DFT results

Co3Al2Sn2 (0 1 1) (Immm); r²SCAN; work function: 4.50 eV